DFT results

Formula & Symmetry & Case & experimental value & Functional & Remark & Result \\
\hline
YAlS$_{3}$ & Pnma & (121)-oriented surface & - & DFT-r2SCAN & - & ionization potential 6.21 eV \\
Nb20Co3Pt6Al & P2/m & - & - & DFT-r2SCAN & - & bulk modulus 208 GPa \\
BaZrGe$_{3}$O$_{9}$ & P$\bar{6}$c2 & - & - & DFT-r2SCAN & - & calculated band gap 4.36 eV \\
ordered Ba$_{0.5}$Sr$_{0.5}$Bi$_{3}$ & Cm & - & - & r2SCAN+rVV10 & - & density 8.52 g/cm³; energy above competing phases 33 meV/atom; cohesive energy 2.96 eV/atom; states at Fermi level 0.23 per eV per atom \\
Ag$_{3}$SbSe$_{4}$ & I$\bar{4}$2m & - & - & HSE06 with spin-orbit coupling & - & calculated band gap 0.42 eV \\
AcRh$_{2}$Sn & Cmcm & slab: large & - & DFT-r2SCAN & −0.92 eV on another face & adsorption energy of NH3 by r2SCAN -0.61 eV \\
indium(III) selenide (In$_{2}$Se$_{3}$) & P31m & - & In2Se3 (phase not stated): density = 5.67 g/cm³ (300 K), cohesive energy = 3.05 eV per atom (heats of formation) & r2SCAN+rVV10 & - & density 5.60 g/cm³; energy above competing phases 41 meV/atom; cohesive energy 3.31 eV/atom \\
ordered In$_{0.5}$Ga$_{0.5}$O & R$\bar{3}$m & (0001)-oriented surface & - & DFT-r2SCAN & - & work function 4.01 eV \\
Li$_{3}$LaN$_{2}$ & P$\bar{3}$m1 & (0001)-oriented surface & - & DFT-r2SCAN & perhaps lowered by a distortion & surface energy 0.45 J/m² \\
Cu$_{3}$ZnAlSnO$_{6}$ & C2 & - & - & DFT-r2SCAN & - & density 5.99 g/cm³; energy above competing phases 44 meV/atom; cohesive energy 4.67 eV/atom \\
PdSnF$_{8}$ & P$\bar{1}$ & - & - & r2SCAN+rVV10 & - & net magnetic moment 0.00 μB per atom \\
RhIrP & P4/nmm & (113)-oriented surface & - & DFT-r2SCAN & - & work function 4.97 eV \\
PbMnTeO$_{6}$ & P312 & - & - & r2SCAN+U & - & largest atomic moment 2.63 μB; magnetisation 0.00 T; lead of parallel spins over the best other order -4 meV per magnetic atom \\
Mg$_{2}$Fe$_{3}$Ni$_{9}$P$_{7}$ & P$\bar{6}$ & (12$\bar{3}$1)-oriented surface & - & RPBE & - & adsorption energy of O by RPBE -0.22 eV; adsorption energy of C by RPBE 2.70 eV; adsorption energy of C less that of O by RPBE 2.92 eV \\
Sc$_{8}$ZrN$_{9}$ & I4/mmm & - & - & DFT-r2SCAN & - & density 4.66 g/cm³; energy above competing phases -1 meV/atom; cohesive energy 6.68 eV/atom; states at Fermi level 0.10 per eV per atom \\
Ni$_{6}$RuZn & Fm$\bar{3}$m & (110)-oriented surface & - & DFT-r2SCAN & - & surface energy 2.41 J/m² \\
La4Pt9Ga24 & C2/m & (010) surface & - & DFT-r2SCAN & - & surface energy 1.14 J/m² \\
LaAl$_{3}$C$_{3}$ & P6$_{3}$mc & - & - & DFT-r2SCAN & - & net magnetic moment 0.00 μB per atom \\
Mg$_{2}$BiI & I$\bar{4}$2d & - & - & HSE06 with spin-orbit coupling & - & calculated band gap 1.19 eV \\
Bi$_{12}$TeO$_{20}$ & I23 & - & - & DFT-PBEsol & - & volume 16.3 Å³ per atom \\
CaRhGe$_{3}$ & Pm$\bar{3}$n & face: (1 1 0) & - & DFT-r2SCAN & - & surface energy of the lowest termination of (110) 0.75 J/m² \\
TiSiAs & P4/nmm & - & - & r2SCAN, Reuss's bound at 300 K & - & Reuss bulk modulus at 300 K by r2SCAN 127.8 GPa \\
Ti2RuPd2 & I4/mmm & (001) surface, sites: 1 & - & RPA, on RPBE's structures & - & adsorption energy of H in the RPA -0.28 eV; adsorption energy of OH in the RPA -0.41 eV; adsorption energy of H less that of OH in the RPA 0.13 eV \\
Mn$_{5}$Fe$_{5}$Si$_{6}$ & Amm2 & - & - & DFT-r2SCAN & 27% if the elements aren't told apart & share of the equilibrium shape on its main form of face 18 % \\
CaNi6InN2 & Fm-3m & (100) surface, no spin & - & DFT-r2SCAN & - & surface energy 1.07 J/m² \\
TlNi$_{2}$S$_{2}$ & I4/mmm & - & - & DFT-r2SCAN & - & formation energy -0.39 eV per atom \\
ordered Hg$_{0.5}$Cd$_{0.5}$As$_{2}$O$_{6}$ & C2/m & - & - & r2SCAN+rVV10 & - & volume 11.2 Å³ per atom \\
NaY2ScAl2Hf2O12 & I-42d & - & - & DFT-r2SCAN & - & volume 12.4 Å³ per atom \\
ordered AgInTe$_{1.5}$S$_{0.5}$ & C2 & (20$\bar{1}$)-oriented surface & - & r2SCAN+rVV10 & - & surface energy 0.44 J/m² \\
Ta$_{5}$C$_{3}$N$_{3}$ & C2/m & (101)-oriented surface & - & DFT-r2SCAN & - & work function 3.73 eV \\
zinc peroxide (ZnO$_{2}$) & Pa$\bar{3}$ & - & - & HSE06 with spin-orbit coupling where it matters, at 300 K & - & density-of-states mass of the electrons in HSE06 9.85 mₑ \\
KBaZrSbO$_{6}$ & P4/nmm & - & - & DFT-r2SCAN & - & formation energy -2.73 eV per atom \\